Relaxed structures from a DFT study of Al(CH3)3 adsorbed on Al-terminated γ-TiAl(110) precovered with 8.8 Cl per nm²

They can include metastable forms and reference structures, such as a clean host or a free molecule. Learned potentials proposed many of the starting structures, and made any amorphous part.

A slab (Al49C3Cl12H9Ti36), relaxed in rev-vdW-DF2 with the first 48 atoms held:
109
Lattice="12.1905 0 0 -4.0635 11.2331 0 0 0 27.5" pbc="T T F"
Al 0 1.404 6
Al 4.064 1.404 6
Al 8.127 1.404 6
Al 0 4.212 6
Al 4.064 4.212 6
Al 8.127 4.212 6
Al 0 7.021 6
Al 4.064 7.021 6
Al 8.127 7.021 6
Al 0 9.829 6
Al 4.064 9.829 6
Al 8.127 9.829 6
Ti 2.032 0 7.404
Ti 6.095 0 7.404
Ti 10.159 0 7.404
Ti 2.032 2.808 7.404
Ti 6.095 2.808 7.404
Ti 10.159 2.808 7.404
Ti -2.032 5.617 7.404
Ti 2.032 5.617 7.404
Ti 6.095 5.617 7.404
Ti -2.032 8.425 7.404
Ti 2.032 8.425 7.404
Ti 6.095 8.425 7.404
Al 0 1.404 8.808
Al 4.064 1.404 8.808
Al 8.127 1.404 8.808
Al 0 4.212 8.808
Al 4.064 4.212 8.808
Al 8.127 4.212 8.808
Al 0 7.021 8.808
Al 4.064 7.021 8.808
Al 8.127 7.021 8.808
Al 0 9.829 8.808
Al 4.064 9.829 8.808
Al 8.127 9.829 8.808
Ti 2.032 0 10.212
Ti 6.095 0 10.212
Ti 10.159 0 10.212
Ti 2.032 2.808 10.212
Ti 6.095 2.808 10.212
Ti 10.159 2.808 10.212
Ti -2.032 5.617 10.212
Ti 2.032 5.617 10.212
Ti 6.095 5.617 10.212
Ti -2.032 8.425 10.212
Ti 2.032 8.425 10.212
Ti 6.095 8.425 10.212
Al 8.119 1.404 11.553
Al 4.059 4.161 11.591
Al 8.124 4.222 11.554
Al 4.081 7.011 11.591
Al 8.122 7.069 11.628
Al 4.064 9.815 11.573
Al 0.001 1.429 11.689
Al 4.038 1.376 11.688
Al -0.031 4.249 11.712
Al 0.044 7.007 11.731
Al 0.001 9.8 11.715
Al 8.128 9.852 11.688
Ti 10.039 0.048 12.939
Ti 6.177 2.765 12.883
Ti 6.122 5.608 12.902
Ti 9.994 5.617 13.007
Ti -2.024 8.389 13.044
Ti 6.054 8.445 13.005
Ti 2.113 11.203 13.001
Ti 10.07 2.839 13.057
Ti 1.967 2.885 13.064
Ti 2.252 5.612 13.088
Ti 2.183 8.382 13.111
Ti -2.048 11.217 13.059
Al 4.36 4.205 14.3
Al 7.993 4.229 14.29
Al 7.964 1.417 14.411
Al 4.21 9.856 14.43
Al 4.231 6.965 14.634
Al 7.525 7.014 14.659
Al 7.46 9.877 14.683
Al 4.752 1.299 14.862
Cl 2.286 1.472 15.018
Cl -1.347 6.833 14.994
Cl 1.224 4.414 15.087
Cl -2.357 9.744 15.065
Al -1.213 4.015 15.201
Al 1.174 7.209 15.177
Al 10.512 1.32 15.281
Al 1.636 9.891 15.307
Cl 4.627 3.164 16.392
H 5.369 5.858 16.543
Cl 8.583 1.701 16.672
C 4.742 6.753 16.661
H 5.235 7.734 16.72
Cl 3.549 9.781 16.721
Cl 0.419 11.027 16.843
Cl 7.42 11.104 16.779
Cl 8.062 7.087 16.952
Cl -1.369 4.338 17.317
H 3.855 6.637 17.298
Cl 1.134 7.045 17.324
H 6.807 4.229 18.293
Al 6.183 6.735 18.379
H 5.966 9.281 18.775
C 6.414 4.92 19.055
H 5.469 4.497 19.432
C 5.965 8.379 19.405
H 7.13 4.923 19.893
H 5.013 8.369 19.961
H 6.774 8.49 20.145

A slab (Al49C3Cl12H9Ti36), relaxed in rev-vdW-DF2 with the first 48 atoms held:
109
Lattice="12.1905 0 0 -4.0635 11.2331 0 0 0 27.5" pbc="T T F"
Al 0 1.404 6
Al 4.064 1.404 6
Al 8.127 1.404 6
Al 0 4.212 6
Al 4.064 4.212 6
Al 8.127 4.212 6
Al 0 7.021 6
Al 4.064 7.021 6
Al 8.127 7.021 6
Al 0 9.829 6
Al 4.064 9.829 6
Al 8.127 9.829 6
Ti 2.032 0 7.404
Ti 6.095 0 7.404
Ti 10.159 0 7.404
Ti 2.032 2.808 7.404
Ti 6.095 2.808 7.404
Ti 10.159 2.808 7.404
Ti -2.032 5.617 7.404
Ti 2.032 5.617 7.404
Ti 6.095 5.617 7.404
Ti -2.032 8.425 7.404
Ti 2.032 8.425 7.404
Ti 6.095 8.425 7.404
Al 0 1.404 8.808
Al 4.064 1.404 8.808
Al 8.127 1.404 8.808
Al 0 4.212 8.808
Al 4.064 4.212 8.808
Al 8.127 4.212 8.808
Al 0 7.021 8.808
Al 4.064 7.021 8.808
Al 8.127 7.021 8.808
Al 0 9.829 8.808
Al 4.064 9.829 8.808
Al 8.127 9.829 8.808
Ti 2.032 0 10.212
Ti 6.095 0 10.212
Ti 10.159 0 10.212
Ti 2.032 2.808 10.212
Ti 6.095 2.808 10.212
Ti 10.159 2.808 10.212
Ti -2.032 5.617 10.212
Ti 2.032 5.617 10.212
Ti 6.095 5.617 10.212
Ti -2.032 8.425 10.212
Ti 2.032 8.425 10.212
Ti 6.095 8.425 10.212
Al 8.123 1.409 11.575
Al 4.078 4.178 11.627
Al 8.113 4.233 11.6
Al 4.074 7.003 11.562
Al 8.113 7.066 11.583
Al 4.063 9.832 11.563
Al 4.063 1.398 11.653
Al 0.012 6.968 11.726
Al 0.021 9.777 11.652
Al 8.149 9.877 11.71
Al 0.005 1.41 11.756
Al -0.041 4.203 11.767
Ti 6.093 5.657 12.944
Ti 6.02 8.489 12.927
Ti 2.079 11.206 12.902
Ti 10.01 0.017 13.034
Ti 6.126 2.819 13
Ti 2.193 5.583 12.998
Ti -2.033 8.392 12.967
Ti 2.124 8.351 13.027
Ti 2.073 2.789 13.066
Ti 9.961 2.814 13.111
Ti 9.957 5.645 13.117
Ti -1.893 11.182 13.087
Al 4.178 7.008 14.303
Al 7.932 7.109 14.312
Al 7.902 1.357 14.421
Al 3.954 9.807 14.39
Al 7.983 4.261 14.638
Al 4.705 1.383 14.679
Al 4.731 4.238 14.714
Al 0.696 9.851 14.719
Al -0.811 4.049 14.888
Cl 2.295 1.401 15.102
Cl 1.532 4.352 15.059
Cl -1.699 9.55 15.069
Al 1.377 7.275 15.244
Cl -1.097 6.311 15.407
Al 6.5 9.277 15.414
Al 10.346 1.648 15.539
Cl 7.534 11.139 16.401
H 6.96 5.35 16.617
Cl 7.932 7.842 16.6
Cl 4.879 0.021 16.657
H 7.067 3.46 16.745
C 7.565 4.438 16.697
Cl 8.46 1.308 16.824
Cl 4.671 9.171 16.774
Cl 4.249 4.175 17.026
Cl -0.886 3.221 17.068
H 8.472 4.527 17.309
Cl 1.683 7.017 17.349
Al 6.15 4.418 18.44
H 5.633 6.948 18.507
H 6.126 1.849 18.777
C 5.994 6.196 19.224
C 6.3 2.731 19.411
H 6.956 6.553 19.624
H 7.299 2.618 19.863
H 5.279 6.173 20.063
H 5.566 2.7 20.233

A slab (Al49C3Cl12H9Ti36), relaxed in rev-vdW-DF2 with the first 48 atoms held:
109
Lattice="12.1905 0 0 -4.0635 11.2331 0 0 0 27.5" pbc="T T F"
Al 0 1.404 6
Al 4.064 1.404 6
Al 8.127 1.404 6
Al 0 4.212 6
Al 4.064 4.212 6
Al 8.127 4.212 6
Al 0 7.021 6
Al 4.064 7.021 6
Al 8.127 7.021 6
Al 0 9.829 6
Al 4.064 9.829 6
Al 8.127 9.829 6
Ti 2.032 0 7.404
Ti 6.095 0 7.404
Ti 10.159 0 7.404
Ti 2.032 2.808 7.404
Ti 6.095 2.808 7.404
Ti 10.159 2.808 7.404
Ti -2.032 5.617 7.404
Ti 2.032 5.617 7.404
Ti 6.095 5.617 7.404
Ti -2.032 8.425 7.404
Ti 2.032 8.425 7.404
Ti 6.095 8.425 7.404
Al 0 1.404 8.808
Al 4.064 1.404 8.808
Al 8.127 1.404 8.808
Al 0 4.212 8.808
Al 4.064 4.212 8.808
Al 8.127 4.212 8.808
Al 0 7.021 8.808
Al 4.064 7.021 8.808
Al 8.127 7.021 8.808
Al 0 9.829 8.808
Al 4.064 9.829 8.808
Al 8.127 9.829 8.808
Ti 2.032 0 10.212
Ti 6.095 0 10.212
Ti 10.159 0 10.212
Ti 2.032 2.808 10.212
Ti 6.095 2.808 10.212
Ti 10.159 2.808 10.212
Ti -2.032 5.617 10.212
Ti 2.032 5.617 10.212
Ti 6.095 5.617 10.212
Ti -2.032 8.425 10.212
Ti 2.032 8.425 10.212
Ti 6.095 8.425 10.212
Al 8.152 1.401 11.575
Al 4.055 4.176 11.601
Al 8.139 4.214 11.555
Al 4.052 6.99 11.597
Al 8.136 7.056 11.616
Al 4.067 9.82 11.587
Al -0.032 1.422 11.689
Al 4.046 1.394 11.685
Al -0.027 4.24 11.699
Al 0.005 7.032 11.729
Al 0.012 9.836 11.731
Al 8.134 9.858 11.683
Ti 6.203 2.767 12.895
Ti 6.11 5.577 12.886
Ti 6.22 0.029 13.025
Ti 1.988 2.858 12.996
Ti 10.044 5.625 12.956
Ti -2.058 8.444 13.04
Ti 6.065 8.39 12.96
Ti 6.022 11.226 13.022
Ti 2.009 0.079 13.076
Ti 10.069 2.854 13.092
Ti 2.119 5.586 13.107
Ti 2.141 8.42 13.067
Al 4.298 4.197 14.337
Al 4.202 6.958 14.319
Al 7.989 4.185 14.369
Al 4.114 9.794 14.448
Al 8.24 1.412 14.459
Al 7.464 7.038 14.829
Al 0.709 9.894 14.767
Al 7.143 9.813 14.894
Al 11.321 1.339 14.978
Cl 1.697 1.641 15.042
Cl -2.113 6.916 15.001
Cl -1.668 9.883 15.067
Al -1.32 4.023 15.26
Cl 1.013 4.923 15.273
Al 5.647 1.359 15.415
Al 1.609 7.344 15.386
Cl 4.404 3.088 16.418
Cl 7.523 5.332 16.418
Cl 7.549 1.721 16.733
Cl 7.727 8.704 16.764
Cl 0.763 10.946 16.91
Cl 4.247 9.672 17.04
Cl 11.303 0.915 17.125
Cl -1.504 4.444 17.358
H 4.818 6.146 17.437
C 1.579 7.326 17.38
H 2.296 6.581 17.774
H 0.598 7.029 17.786
H 1.74 8.356 17.757
C 4.794 6.539 18.467
Al 3.759 8.177 18.623
H 5.842 6.718 18.759
H 4.401 5.742 19.117
H 2.324 9.879 19.902
C 3.015 9.07 20.182
H 2.474 8.364 20.83
H 3.821 9.52 20.783

A slab (Al49C3Cl12H9Ti36), relaxed in rev-vdW-DF2 with the first 48 atoms held:
109
Lattice="12.1905 0 0 -4.0635 11.2331 0 0 0 27.5" pbc="T T F"
Al 0 1.404 6
Al 4.064 1.404 6
Al 8.127 1.404 6
Al 0 4.212 6
Al 4.064 4.212 6
Al 8.127 4.212 6
Al 0 7.021 6
Al 4.064 7.021 6
Al 8.127 7.021 6
Al 0 9.829 6
Al 4.064 9.829 6
Al 8.127 9.829 6
Ti 2.032 0 7.404
Ti 6.095 0 7.404
Ti 10.159 0 7.404
Ti 2.032 2.808 7.404
Ti 6.095 2.808 7.404
Ti 10.159 2.808 7.404
Ti -2.032 5.617 7.404
Ti 2.032 5.617 7.404
Ti 6.095 5.617 7.404
Ti -2.032 8.425 7.404
Ti 2.032 8.425 7.404
Ti 6.095 8.425 7.404
Al 0 1.404 8.808
Al 4.064 1.404 8.808
Al 8.127 1.404 8.808
Al 0 4.212 8.808
Al 4.064 4.212 8.808
Al 8.127 4.212 8.808
Al 0 7.021 8.808
Al 4.064 7.021 8.808
Al 8.127 7.021 8.808
Al 0 9.829 8.808
Al 4.064 9.829 8.808
Al 8.127 9.829 8.808
Ti 2.032 0 10.212
Ti 6.095 0 10.212
Ti 10.159 0 10.212
Ti 2.032 2.808 10.212
Ti 6.095 2.808 10.212
Ti 10.159 2.808 10.212
Ti -2.032 5.617 10.212
Ti 2.032 5.617 10.212
Ti 6.095 5.617 10.212
Ti -2.032 8.425 10.212
Ti 2.032 8.425 10.212
Ti 6.095 8.425 10.212
Al 8.131 1.434 11.538
Al 4.086 9.799 11.55
Al 4.053 4.18 11.63
Al 8.096 4.247 11.578
Al 4.094 7.027 11.575
Al 8.13 7.052 11.65
Al 4.013 1.346 11.688
Al -0.012 1.447 11.705
Al -0.017 4.236 11.716
Al 0.041 7.002 11.726
Al -0.017 9.805 11.732
Al 8.133 9.823 11.68
Ti 10.057 0.011 12.901
Ti 6.088 2.793 12.899
Ti 2.185 11.207 12.867
Ti 10.021 2.885 13.019
Ti 6.094 5.634 13.01
Ti 10.023 5.613 13.019
Ti 2.237 5.668 13.01
Ti -1.998 8.363 13.048
Ti 6.071 8.417 13.011
Ti 2.049 2.816 13.096
Ti 2.18 8.415 13.092
Ti -2.144 11.215 13.13
Al 4.582 1.326 14.435
Al 8.083 1.429 14.364
Al 4.189 9.885 14.4
Al 7.897 4.235 14.465
Al 4.182 7.048 14.461
Al 11.34 1.347 14.777
Al 4.731 4.15 14.786
Al 7.348 9.806 14.789
Cl 1.452 4.457 14.943
Cl 1.548 1.471 15.138
Cl -1.257 6.763 15.053
Al 1.159 7.238 15.131
Cl -2.414 9.648 15.097
Al 6.918 7.019 15.223
Al 1.58 9.99 15.223
Al 10.698 3.933 15.261
Cl 7.746 2.654 16.393
Cl 4.305 0.226 16.511
H 3.433 5.039 16.578
C 4.093 4.169 16.75
Cl 4.936 7.232 16.674
Cl 3.368 10.147 16.702
Cl 7.177 11.161 16.713
H 3.587 3.222 16.962
Cl 8.209 6.83 16.959
Cl -1.307 4.218 17.357
H 4.97 4.38 17.375
Cl 1.418 6.702 17.383
H 1.238 2.91 17.978
Al 2.739 4.966 18.492
C 1.663 3.39 18.871
H 2.313 2.653 19.376
H 4.023 7.009 19.427
H 0.827 3.613 19.551
C 3.789 5.993 19.77
H 4.743 5.488 19.993
H 3.232 6.072 20.718

A slab (Al49C3Cl12H9Ti36), relaxed in rev-vdW-DF2 with the first 48 atoms held:
109
Lattice="12.1905 0 0 -4.0635 11.2331 0 0 0 27.5" pbc="T T F"
Al 0 1.404 6
Al 4.064 1.404 6
Al 8.127 1.404 6
Al 0 4.212 6
Al 4.064 4.212 6
Al 8.127 4.212 6
Al 0 7.021 6
Al 4.064 7.021 6
Al 8.127 7.021 6
Al 0 9.829 6
Al 4.064 9.829 6
Al 8.127 9.829 6
Ti 2.032 0 7.404
Ti 6.095 0 7.404
Ti 10.159 0 7.404
Ti 2.032 2.808 7.404
Ti 6.095 2.808 7.404
Ti 10.159 2.808 7.404
Ti -2.032 5.617 7.404
Ti 2.032 5.617 7.404
Ti 6.095 5.617 7.404
Ti -2.032 8.425 7.404
Ti 2.032 8.425 7.404
Ti 6.095 8.425 7.404
Al 0 1.404 8.808
Al 4.064 1.404 8.808
Al 8.127 1.404 8.808
Al 0 4.212 8.808
Al 4.064 4.212 8.808
Al 8.127 4.212 8.808
Al 0 7.021 8.808
Al 4.064 7.021 8.808
Al 8.127 7.021 8.808
Al 0 9.829 8.808
Al 4.064 9.829 8.808
Al 8.127 9.829 8.808
Ti 2.032 0 10.212
Ti 6.095 0 10.212
Ti 10.159 0 10.212
Ti 2.032 2.808 10.212
Ti 6.095 2.808 10.212
Ti 10.159 2.808 10.212
Ti -2.032 5.617 10.212
Ti 2.032 5.617 10.212
Ti 6.095 5.617 10.212
Ti -2.032 8.425 10.212
Ti 2.032 8.425 10.212
Ti 6.095 8.425 10.212
Al 8.13 1.435 11.559
Al 4.057 4.176 11.628
Al 8.101 4.228 11.582
Al 4.097 7.012 11.566
Al 8.13 7.047 11.642
Al 4.072 9.811 11.557
Al 0 1.438 11.695
Al 4.022 1.377 11.718
Al -0.017 4.241 11.708
Al 0.028 6.989 11.708
Al -0.006 9.81 11.732
Al 8.148 9.829 11.674
Ti 6.231 0.011 12.902
Ti 10.063 0.013 12.906
Ti 6.08 2.816 12.944
Ti 6.09 8.431 12.948
Ti 10.071 2.869 13.023
Ti 2.231 5.645 13.016
Ti 6.086 5.618 13.004
Ti 9.995 5.589 13.033
Ti 2.13 8.356 13.006
Ti 1.996 2.863 13.067
Ti -1.999 8.357 13.056
Ti -2.115 11.209 13.124
Al 8.102 1.403 14.41
Al 7.949 4.202 14.449
Al 4.107 9.858 14.404
Al 4.214 7.052 14.453
Al 11.468 1.345 14.737
Al 7.397 9.816 14.747
Al 4.918 1.388 14.753
Al 0.988 9.905 14.779
Al 4.873 4.224 14.899
Al 7.263 7 14.909
Cl 1.589 4.481 15.011
Cl -1.385 6.751 15.021
Cl 1.752 1.47 15.093
Al 1.145 7.228 15.139
Cl -2.357 9.669 15.103
Al -1.393 3.927 15.259
Cl 7.878 2.642 16.41
Cl 4.3 8.59 16.38
Cl 0.496 11.225 16.632
Cl 7.286 11.19 16.657
Cl 4.533 4.669 17.007
Cl 7.839 7.039 16.973
Cl -1.148 4.203 17.335
Cl 1.15 7.096 17.261
H 1.584 2.959 17.835
H 2.416 1.39 18.038
C 2.168 2.34 18.537
H 5.721 1.73 18.699
Al 3.724 3.326 19.258
H 1.479 2.093 19.364
C 5.444 2.398 19.53
H 6.275 3.107 19.674
H 2.559 5.603 19.689
C 3.379 5.04 20.162
H 4.265 5.693 20.186
H 5.402 1.768 20.436
H 3.084 4.868 21.212

A slab (Al49C3Cl12H9Ti36), relaxed in rev-vdW-DF2 with the first 48 atoms held:
109
Lattice="12.1905 0 0 -4.0635 11.2331 0 0 0 27.5" pbc="T T F"
Al 0 1.404 6
Al 4.064 1.404 6
Al 8.127 1.404 6
Al 0 4.212 6
Al 4.064 4.212 6
Al 8.127 4.212 6
Al 0 7.021 6
Al 4.064 7.021 6
Al 8.127 7.021 6
Al 0 9.829 6
Al 4.064 9.829 6
Al 8.127 9.829 6
Ti 2.032 0 7.404
Ti 6.095 0 7.404
Ti 10.159 0 7.404
Ti 2.032 2.808 7.404
Ti 6.095 2.808 7.404
Ti 10.159 2.808 7.404
Ti -2.032 5.617 7.404
Ti 2.032 5.617 7.404
Ti 6.095 5.617 7.404
Ti -2.032 8.425 7.404
Ti 2.032 8.425 7.404
Ti 6.095 8.425 7.404
Al 0 1.404 8.808
Al 4.064 1.404 8.808
Al 8.127 1.404 8.808
Al 0 4.212 8.808
Al 4.064 4.212 8.808
Al 8.127 4.212 8.808
Al 0 7.021 8.808
Al 4.064 7.021 8.808
Al 8.127 7.021 8.808
Al 0 9.829 8.808
Al 4.064 9.829 8.808
Al 8.127 9.829 8.808
Ti 2.032 0 10.212
Ti 6.095 0 10.212
Ti 10.159 0 10.212
Ti 2.032 2.808 10.212
Ti 6.095 2.808 10.212
Ti 10.159 2.808 10.212
Ti -2.032 5.617 10.212
Ti 2.032 5.617 10.212
Ti 6.095 5.617 10.212
Ti -2.032 8.425 10.212
Ti 2.032 8.425 10.212
Ti 6.095 8.425 10.212
Al 8.125 1.432 11.556
Al 4.064 4.174 11.637
Al 8.099 4.231 11.578
Al 4.092 7.001 11.574
Al 8.129 7.058 11.639
Al 4.065 9.804 11.554
Al -0.001 1.427 11.713
Al 4.041 1.391 11.691
Al -0.027 4.24 11.711
Al 0.026 6.991 11.711
Al 0.001 9.805 11.714
Al 8.149 9.844 11.692
Ti 6.215 0.007 12.898
Ti 5.972 11.231 12.904
Ti 6.097 2.807 12.955
Ti 10.057 2.875 13.025
Ti 2.212 5.62 13.024
Ti 6.097 5.62 13.007
Ti 9.983 5.605 13.024
Ti 2.132 8.353 13.011
Ti 6.088 8.428 12.951
Ti 1.999 2.849 13.056
Ti -2.003 8.385 13.059
Ti -2.032 11.231 13.109
Al 8.071 1.394 14.406
Al 4.107 9.844 14.401
Al 7.979 4.207 14.464
Al 4.201 7.031 14.456
Al 4.758 1.382 14.707
Al 7.417 9.846 14.715
Al 11.041 1.314 14.897
Al 4.907 4.213 14.893
Al 7.258 7.011 14.921
Al 1.124 9.907 14.863
Cl 1.422 4.426 15.014
Cl -1.418 6.806 15.007
Cl 2.369 1.487 15.088
Al 1.168 7.229 15.146
Cl -2.386 9.738 15.101
Al -1.2 3.997 15.172
Cl 7.846 2.649 16.395
Cl 4.309 8.593 16.385
Cl 11.421 0.033 16.731
Cl 0.736 11.141 16.715
Cl 4.398 4.584 16.979
Cl 7.819 7.037 16.987
Cl -1.178 4.216 17.281
Cl 1.141 7.062 17.261
H 1.516 2.706 17.839
H 2.444 1.195 18.074
C 2.135 2.137 18.553
H 5.735 1.785 18.738
Al 3.623 3.228 19.27
H 1.461 1.865 19.385
C 5.394 2.416 19.573
H 6.17 3.178 19.749
H 2.297 5.425 19.654
C 3.165 4.939 20.127
H 4 5.657 20.116
H 5.374 1.767 20.466
H 2.902 4.776 21.186

A slab (Al48Cl12Ti36), relaxed in rev-vdW-DF2 with the first 48 atoms held:
96
Lattice="12.1905 0 0 -4.0635 11.2331 0 0 0 27.5" pbc="T T F"
Al 0 1.404 6
Al 4.064 1.404 6
Al 8.127 1.404 6
Al 0 4.212 6
Al 4.064 4.212 6
Al 8.127 4.212 6
Al 0 7.021 6
Al 4.064 7.021 6
Al 8.127 7.021 6
Al 0 9.829 6
Al 4.064 9.829 6
Al 8.127 9.829 6
Ti 2.032 0 7.404
Ti 6.095 0 7.404
Ti 10.159 0 7.404
Ti 2.032 2.808 7.404
Ti 6.095 2.808 7.404
Ti 10.159 2.808 7.404
Ti -2.032 5.617 7.404
Ti 2.032 5.617 7.404
Ti 6.095 5.617 7.404
Ti -2.032 8.425 7.404
Ti 2.032 8.425 7.404
Ti 6.095 8.425 7.404
Al 0 1.404 8.808
Al 4.064 1.404 8.808
Al 8.127 1.404 8.808
Al 0 4.212 8.808
Al 4.064 4.212 8.808
Al 8.127 4.212 8.808
Al 0 7.021 8.808
Al 4.064 7.021 8.808
Al 8.127 7.021 8.808
Al 0 9.829 8.808
Al 4.064 9.829 8.808
Al 8.127 9.829 8.808
Ti 2.032 0 10.212
Ti 6.095 0 10.212
Ti 10.159 0 10.212
Ti 2.032 2.808 10.212
Ti 6.095 2.808 10.212
Ti 10.159 2.808 10.212
Ti -2.032 5.617 10.212
Ti 2.032 5.617 10.212
Ti 6.095 5.617 10.212
Ti -2.032 8.425 10.212
Ti 2.032 8.425 10.212
Ti 6.095 8.425 10.212
Al 8.114 1.408 11.561
Al 4.056 4.176 11.621
Al 8.122 4.223 11.56
Al 4.072 7.01 11.594
Al 8.138 7.07 11.637
Al 4.059 9.817 11.578
Al 0.004 1.424 11.696
Al 4.037 1.381 11.684
Al -0.028 4.23 11.705
Al 0.03 7.001 11.705
Al -0.006 9.81 11.701
Al 8.136 9.851 11.692
Ti 10.041 0.044 12.939
Ti 6.157 2.781 12.892
Ti 6.146 5.638 12.919
Ti 10.03 5.6 12.989
Ti -1.995 8.388 13.032
Ti 6.068 8.454 13.008
Ti 2.107 11.212 13.006
Ti 10.056 2.832 13.072
Ti 1.994 2.863 13.072
Ti 2.177 5.602 13.062
Ti 2.111 8.406 13.074
Ti -2.032 11.217 13.066
Al 7.981 4.245 14.296
Al 4.164 7.005 14.322
Al 7.952 1.419 14.41
Al 4.415 4.284 14.385
Al 4.221 9.846 14.425
Al 7.418 9.851 14.748
Al 4.776 1.332 14.901
Al 7.185 7.016 14.945
Cl 2.324 1.457 15.043
Cl -1.441 6.813 15.003
Cl 1.224 4.39 15.069
Cl -2.386 9.73 15.058
Al -1.231 4.004 15.215
Al 1.133 7.214 15.16
Al 10.487 1.309 15.301
Al 1.665 9.886 15.319
Cl 4.655 3.206 16.426
Cl 8.552 1.622 16.676
Cl 3.608 9.589 16.683
Cl 7.414 11.102 16.789
Cl 0.519 11.067 16.866
Cl 7.677 6.969 17.03
Cl -1.365 4.291 17.326
Cl 1.142 7.006 17.287
